Computed values

Q: What does HSE06 give for C₁₂H₈Br₂N₂O₂Ru in Pc?
A: The theoretical bandgap is 3.1 eV.

Q: What does r²SCAN give for KCa(CO₃)₂ in C2/c?
A: The ⟨q_Bader⟩(K) is 0.89 e, the ⟨q_Bader⟩(Ca) is 1.68 e, the ⟨q_Bader⟩(C) is 2.40 e and the ⟨q_Bader⟩(O) is -1.23 e.

Task: estimate the r2SCAN with spin–orbit coupling result for K₄BaBr₆ in Cmcm.
Answer: magnitude of the valence-band spin splitting 0.00 meV, k-linear spin-splitting coefficient of the valence band 0.00 eV Å, spin splitting Δ_CB 0.00 meV and spin-splitting parameter α of the conduction band 0.00 eV Å

Task: estimate the r²SCAN result for Y₂CuO₄ in Cmce.
Answer: c-axis hole mass m_h,c 0.46 m₀ and effective hole mass parallel to b 0.50 m₀

Task: estimate the r2SCAN+U result for BaFe(BO₃)₂ in P1̄.
Answer: Ba-site V_zz -8.32 ×10²¹ V/m², EFG asymmetry parameter η at the Ba site 0.49, magnitude of C_Q(Ba) 47.5 MHz, highest ν_NQR(Ba) 24.6 MHz, Fe-site V_zz 1.22 ×10²¹ V/m² and EFG asymmetry parameter η at the Fe site 0.65

Q: What does r²SCAN give for Sr₂Pt₃AuSb₄ in P4̄m2?
A: The hyperbolic bandwidth is 0.00 eV and the ⟨ε_2^inter⟩ (800–2500 nm) is 30.

Q: What does r2SCAN+U give for K₂Li₃FeO₄ in P2₁/c?
A: The Fe–O nearest-neighbor distance is 1.88 Å, the Li–O nearest-neighbor distance is 1.90 Å, the K–Li nearest-neighbor distance is 2.70 Å and the K–O nearest-neighbor distance is 2.70 Å.

Q: What does r2SCAN+rVV10 give for CaS₂O₃·6H₂O in P1̄?
A: The bandgap pressure coefficient α_P is 116 meV/GPa, the theoretical dE_g/d ln V is -3.91 eV and the hydrostatic bulk modulus is 33.7 GPa.

Task: estimate the r²SCAN result for Y₂InGa₂ in P4/mbm.
Answer: volume 23 Å³ per atom

Task: estimate the r2SCAN+U result for NaCoCrF₆ in P3̄1c.
Answer: saturation magnetisation μ_0M_s 0.62 T

Q: What does r²SCAN give for SnNb₃S₆ in P6₃/mcm?
A: The R at λ = 450 nm is 38 %, the R at λ = 550 nm is 38 %, the R at λ = 633 nm is 39 % and the R at λ = 650 nm is 38 %.

Task: estimate the r²SCAN result for Sc₂Ni₃IrSn₄ in P4̄m2.
Answer: density of states at the Fermi level 0.50 per eV per atom

Task: estimate the r2SCAN+U result for Mg₂FeMoO₆ in P1.
Answer: hole mass along an axis tilted 15° from [011] 5.4 m₀ and hole mass along an axis tilted 15° from [110] 11 m₀

Task: estimate the r²SCAN result for Nb₂GaN in P6₃/mmc.
Answer: 11 component of the elastic stiffness tensor in Voigt notation 327 GPa, 12 component of the elastic stiffness tensor in Voigt notation 163 GPa, 13 component of the elastic stiffness tensor in Voigt notation 142 GPa, 33 component of the elastic stiffness tensor in Voigt notation 367 GPa and 44 component of the elastic stiffness tensor in Voigt notation 148 GPa

Q: What does r²SCAN give for YScNi₂Sb₂ in Pm?
A: The density-of-states mass of conduction electrons is 2.7 m₀, the N_C (300 K) is 1.1e+20 cm^-3, the splitting between the lowest and second-lowest conduction bands is 0.00 eV, the m_h is 0.38 m₀, the effective hole mass for density of states calculations is 1.1 m₀ and the effective valence band density of states (300 K) is 2.9e+19 cm^-3.

Q: What does r2SCAN shifted to the HSE06 gap give for ordered Rb₀.₅Li₀.₅AcO₂ in Cmcm?
A: The n(0) is 1.85, the electronic contribution to the dielectric constant is 3.43, the refractive index at a wavelength of 589 nm is 1.88, the static electronic birefringence is 0.014, the birefringence (λ = 589 nm) is 0.016 and the Abbe number V_d is 37.

Task: estimate the r2SCAN+rVV10 result for Pm₂TbIn₃Se₆ in C2/m.
Answer: density-of-states mass of conduction electrons 2.3 m₀, N_C (300 K) 8.8e+19 cm^-3, splitting between the lowest and second-lowest conduction bands 0.27 eV, m_h 0.23 m₀, effective hole mass for density of states calculations 0.24 m₀ and effective valence band density of states (300 K) 3e+18 cm^-3

Task: estimate the r²SCAN result for VRhP in P6̄2m.
Answer: maximum sphere-projected spin moment 1.63 Bohr magnetons

Task: estimate the r²SCAN result for CaMgSe₂ in P4/mmm.
Answer: theoretical bandgap 2.0 eV

Task: estimate the r2SCAN+U+rVV10 result for Cs₂CaCrI₆ in C2/m.
Answer: hole eff. mass (a direction) 1.5 m₀ and effective hole mass parallel to b 7.4 m₀

Q: What does r²SCAN give for CePdAs in P6₃/mmc?
A: The R at λ = 450 nm is 40 %, the R at λ = 550 nm is 48 %, the R at λ = 633 nm is 52 % and the R at λ = 650 nm is 52 %.

Task: estimate the r²SCAN result for Ta₄CoAs in P4/mcc.
Answer: electron occupation of the 4p subshell per arsenic atom 3.5 and occupied As 4p band centre relative to E_F -5.52 eV

Task: estimate the r²SCAN result for Cs₃KAu₂O in Immm.
Answer: electron occupation of the 2p subshell per oxygen atom 5.4 and centre of gravity of the occupied O 2p states with respect to the top of the valence band -0.76 eV

Q: What does GW (G₀W₀@HSE06) give for hexagonal Ge₂Sb₂Te₅ in P3̄m1?
A: The theoretical smallest direct band-gap energy E_g,dir is 0.63 eV, the Z factor at the valence band edge is 0.77 and the CBM quasiparticle weight Z is 0.77.
As measured, it has an optical gap of 0.5 eV (hexagonal).